4H-silicon carbide (P6$_3$mc), (As$_{Si}$–N$_{i}$) defect complex, 4H polytype, charge +1, spin 1/2, on the quasi-cubic site of Si, about C1 symmetry, nucleus: C with 4 Si at 1.85 to 1.90 Å, 2.76 Å from the atom with the most spin / DD-PBE0 on HSE06 geometries / isotropic ¹³C hyperfine coupling a 16.0 MHz / axial ¹³C hyperfine coupling b (A∥ = a + 2b) 2.68 MHz / net spin on the atom (in its Voronoi cell) 0.025 electrons